[r2SCAN] Sc₅Ru₄Sn (P4/mmm), 99Ru Mössbauer spectrum: site-averaged isomer shift δ_IS (rel. to Ru metal) = -0.12 mm/s
[r2SCAN] HfRu₄Al₃ (Pmmm), 99Ru Mössbauer spectrum: site-averaged isomer shift δ_IS (rel. to Ru metal) = -0.35 mm/s
[r2SCAN] ZrTa₂Ru₂ (Cmcm), 99Ru Mössbauer spectrum: site-averaged isomer shift δ_IS (rel. to Ru metal) = -0.02 mm/s
[r2SCAN] Sc₂Ru₃Ga₃ (Pmmm), 99Ru Mössbauer spectrum: site-averaged isomer shift δ_IS (rel. to Ru metal) = -0.38 mm/s
[r2SCAN] Ta₅MnRu₄ (P4/mmm), 99Ru Mössbauer spectrum: site-averaged isomer shift δ_IS (rel. to Ru metal) = 0.00 mm/s
[r2SCAN] Hf₂TaRu₅Si₂ (P4/mbm), 99Ru Mössbauer spectrum: site-averaged isomer shift δ_IS (rel. to Ru metal) = -0.22 mm/s
[r2SCAN] Yb₅Ru₁₉P₁₂ (P6̄2m), 99Ru Mössbauer spectrum: site-averaged isomer shift δ_IS (rel. to Ru metal) = -0.39 mm/s
[r2SCAN] Zr₃Ru₄Ga (P4/mmm), 99Ru Mössbauer spectrum: site-averaged isomer shift δ_IS (rel. to Ru metal) = -0.21 mm/s